| Formula | Case | Theory | Remark | Thermochemical threshold at 0 K [eV] |
|---|---|---|---|---|
| reaction SnBr₄(g) + e⁻ → SnBr₃⁺(g) + Br(g) + 2e⁻ | - | ωB97M-V//ωB97X-D3(BJ) | not checked against measurements | 11.14 |
| EI fragmentation Co(CO)₂(NO)(N₂) + e⁻ → [CO]⁺ + Co(CO)(NO)(N₂) + 2e⁻ (gas phase) | - | r2SCAN-D4//ωB97X-D3(BJ) | not checked against measurements | 15.58 |
| gas-phase ion-pair formation e⁻ + W(CO)5(NCMe) → W(CO)4(NCMe)⁻ + CO⁺ + e⁻ | NCMe: acetonitrile | PBE0-D3(BJ)//ωB97X-D3(BJ) | not checked against measurements | 14.54 |
| gas-phase dissociative ionization e⁻ + EtCOMe → CH3C(O)CH2⁺ (rearranged) + CH3 + 2 e⁻ | parent molecule: 2-butanone | r2SCAN-D4//ωB97X-D3(BJ) | - | 10.16 |
| EI fragmentation InBr₃(CO) + e⁻ → [CO]⁺ + InBr₃ + 2e⁻ (gas phase) | - | r2SCAN-D4//ωB97X-D3(BJ) | not checked against measurements | 14.16 |
| gas-phase dissociative electron attachment e⁻ + Cu(NEt2) → Cu + NEt2⁻ | - | ωB97M-V//ωB97X-D3(BJ) | not checked against measurements | 1.31 |
| electron-impact fragmentation of IrClBr gas into the cation IrBr⁺ and the atomic anion Cl⁻ | - | ωB97M-V//ωB97X-D3(BJ) | not checked against measurements | 9.19 |
| reaction TiF₄(PH₃)(g) + e⁻ → TiF₃(PH₃)(g) + F⁻(g) | - | B2GP-PLYP-D3(BJ)//ωB97X-D3(BJ) | not checked against measurements | 2.12 |
| SiH₂⁻ formation from gaseous SiH₂(CO) by electron-induced dipolar dissociation with loss of CO⁺ | - | PBE0-D3(BJ)//ωB97X-D3(BJ) | not checked against measurements | 14.08 |
| the gas-phase dissociative electron attachment e⁻ + SiFI2 → SiI2 + F⁻ | - | CCSD(T)//ωB97X-D3(BJ) | not checked against measurements | 1.34 |
| gas-phase dissociative electron attachment e⁻ + InMe(OtBu) → InMe + OtBu⁻ | - | ωB97M-V//ωB97X-D3(BJ) | not checked against measurements | 0.15 |
| gas-phase dissociative ionization e⁻ + AlMe2(NCO) → AlMe(NCO)⁺ + CH3 + 2 e⁻ | - | CCSD(T)//ωB97X-D3(BJ) | not checked against measurements | 10.42 |